| Compound | Space group | Case | Theory | Result |
|---|---|---|---|---|
| CuGe4 | P3_121 | - | r²SCAN | theoretical energy gap 0.00 eV |
| TiPtNi2Al4 | R3m | - | r²SCAN | ΔEf -0.64 eV atom⁻¹ |
| V2IrRh | Cmmm | under +3.6% shear between [100] and [001] | r²SCAN | density of states within about 0.2 eV of the Fermi energy 0.549 states/eV per atom; total energy per atom referenced to zero strain 4.191 meV/atom; tangential stress 2.749 GPa |
| LaPtAuCd2 | P4/nmm | - | PET-MAD-S 1.6 (machine-learned potential) | elastic stiffness constant C44 33.46 GPa; ν (Hill average) 0.362; longitudinal wave speed cL in a polycrystal 3.247 km/s; transverse acoustic velocity vT in polycrystalline form 1.509 km/s; θD^el 178.6 K |
| Au3BrI2 | Imm2 | - | HSEsol | theoretical energy gap 0.96 eV |
| Mg2SeTe | Cm | Cm order | GGA-PBEsol | ΔEf -1.00 eV atom⁻¹ |
| sodium tetrathioarsenate (Na3AsS4) | Pmn2_1 | - | HSE | mean atomic volume 27.2 Å^3/atom |
| Pd4Co5Ni | P-6m2 | - | MS-B86bl | net spin moment 1.13 μ_B/atom |